{"formula": "Ba2Pt3", "sg": "Cmce", "case": "(110) facet, 9.7 Å thick layer", "xc": "DFT (PBEsol)", "surface energy σ [J m⁻²]": 1.01}
{"formula": "Ba2Sc2Sb2P", "sg": "I4/mmm", "case": "(100) facet, 7.4 Å thick layer", "xc": "HSE06 hybrid DFT", "remark": "doubtful: it includes the strain energy of another functional's geometry", "surface energy σ [J m⁻²]": 0.69}
{"formula": "HgP2", "sg": "P43212", "case": "(001) facet, 14.7 Å thick layer", "xc": "HSE06 hybrid DFT", "surface energy σ [J m⁻²]": 0.35}
{"formula": "BaPdTe", "sg": "I41md", "case": "(110) surface, 11.4 Å film", "xc": "BEEF-vdW", "remark": "doubtful: it includes the strain energy of another functional's geometry", "surface energy σ [J m⁻²]": 0.51}
{"formula": "W2B", "sg": "I4/mcm", "case": "(101) facet, 3.6 Å thick layer", "xc": "DFT (PBEsol)", "surface energy σ [J m⁻²]": 3.59}
{"formula": "Zr2CoGa", "sg": "P21/m", "case": "(010) surface, 7.5 Å film", "xc": "DFT (PBEsol)", "surface energy σ [J m⁻²]": 1.95}
{"formula": "Zr4AgZn", "sg": "P4/mmm", "case": "(110) surface, 6.9 Å film", "xc": "MACE-MPA-0 (machine-learned potential)", "surface energy σ [J m⁻²]": 1.50}
{"formula": "RhGa4", "sg": "P-421c", "case": "(001) facet, 6.5 Å thick layer", "xc": "PET-OMat-S (machine-learned potential)", "surface energy σ [J m⁻²]": 0.89}
{"formula": "VRh", "sg": "Cmmm", "case": "(100) facet, 17.3 Å thick layer", "xc": "rev-vdW-DF2", "remark": "doubtful: it includes the strain energy of another functional's geometry", "surface energy σ [J m⁻²]": 3.18}
{"formula": "Rb5H3Cl2", "sg": "C2/m", "case": "(100) facet, 6.2 Å thick layer", "xc": "DFT (PBEsol)", "surface energy σ [J m⁻²]": 0.29}
{"formula": "Mg4IrPtSi2", "sg": "P-6m2", "case": "(11-20) facet, 4.2 Å thick layer", "xc": "DFT-LDA", "remark": "doubtful: it includes the strain energy of another functional's geometry", "surface energy σ [J m⁻²]": 1.52}
{"formula": "Ti6AuAs2", "sg": "P-62m", "case": "(10-10) facet, 18.2 Å thick layer", "xc": "SOGGA", "remark": "doubtful: it includes the strain energy of another functional's geometry", "surface energy σ [J m⁻²]": 2.16}
{"formula": "TaTi2SiC4", "sg": "P3m1", "case": "(11-20) facet, 4.9 Å thick layer", "xc": "r2SCAN meta-GGA", "surface energy σ [J m⁻²]": 2.05}
{"formula": "Nb3W3Mo2", "sg": "Immm", "case": "(100) facet, 9.0 Å thick layer", "xc": "r2SCAN+D3(BJ)-ATM", "surface energy σ [J m⁻²]": 3.20}
{"formula": "YRh2GaSi", "sg": "P4/nmm", "case": "(100) facet, 4.1 Å thick layer", "xc": "PET-OMat-S (machine-learned potential)", "surface energy σ [J m⁻²]": 1.38}
{"formula": "TiRhCu", "sg": "I4mm", "case": "(110) facet, 11.1 Å thick layer", "xc": "DFT (PBEsol)", "surface energy σ [J m⁻²]": 2.02}
{"formula": "Ta2RuN3", "sg": "P-62m", "case": "(10-10) facet, 8.9 Å thick layer", "xc": "r2SCAN+SOC", "surface energy σ [J m⁻²]": 3.20}
{"formula": "ordered Mg0.4Zn0.6S0.8Se0.2", "sg": "Imm2", "case": "(010) facet, 7.8 Å thick layer", "xc": "HISS", "remark": "doubtful: it includes the strain energy of another functional's geometry", "surface energy σ [J m⁻²]": 0.54}
{"formula": "Ag3Al5", "sg": "Cm", "case": "(010) facet, 5.8 Å thick layer", "xc": "HSE06 hybrid DFT", "remark": "doubtful: it includes the strain energy of another functional's geometry", "surface energy σ [J m⁻²]": 0.92}
{"formula": "Ta3O7F", "sg": "Cmmm", "case": "(010) surface, 16.0 Å film", "xc": "r2SCAN meta-GGA", "surface energy σ [J m⁻²]": 1.33}
{"formula": "TcP3", "sg": "Pnma", "case": "(010) facet, 4.6 Å thick layer", "xc": "vdW-DF3-opt1", "remark": "doubtful: it includes the strain energy of another functional's geometry", "surface energy σ [J m⁻²]": 1.78}
{"formula": "CaIrGa3", "sg": "I4mm", "case": "(100) facet, 6.3 Å thick layer", "xc": "optB88-vdW", "remark": "doubtful: it includes the strain energy of another functional's geometry", "surface energy σ [J m⁻²]": 1.05}
{"formula": "NbCu2", "sg": "P6/mmm", "case": "(11-20) facet, 10.6 Å thick layer", "xc": "r2SCAN+SOC", "surface energy σ [J m⁻²]": 2.40}
{"formula": "Ti4Nb4Rh", "sg": "I4/mmm", "case": "(100) facet, 9.6 Å thick layer", "xc": "rev-vdW-DF2", "remark": "doubtful: it includes the strain energy of another functional's geometry", "surface energy σ [J m⁻²]": 2.21}